{"compound": "substitutional P on Ni sites at the (011) twin boundary of MnP-type NiSi", "system": "substitutional at the most open Ni site, one solute per 0.66 nm²", "method": "r²SCAN", "remark": "not checked against measurements", "solute binding energy relative to a substitutional site in bulk NiSi, negative if bound [eV]": -0.09}
{"compound": "Ni substituting for Si at the coincidence interface of Pnma NiSi(010) with two sheets of graphene", "system": "one antisite defect per 1.13 nm², 4:21 surface-cell match, 12.6° rotation, graphene strains of 2.4% and 1%", "method": "rev-vdW-DF2", "remark": "not checked against measurements; an idealized interface, with no sites tried inside the graphene", "ΔE_seg for the lowest-energy segregation site, bulk NiSi substitutional reference (negative = attractive) [eV]": -1.27}
{"compound": "S substituting for Si at the coincidence interface of Pnma NiSi(010) with Ta-terminated WC-type TaN(0001)", "system": "Γ = 1/1.42 atoms/nm², 5:19 interface supercell, twisted by 7.4°, TaN lattice strained 3.5% and -3%", "method": "r²SCAN", "remark": "not checked against measurements; an idealized interface, with no sites tried inside the TaN", "ΔE_seg for the lowest-energy segregation site, bulk NiSi substitutional reference (negative = attractive) [eV]": -0.84}